DFT-PBEsol predicts that Au6BiSn2 in C2/c, #15 has a density of states N(E) averaged over approximately E_F ± 0.4 eV of 0.375 states/eV per atom.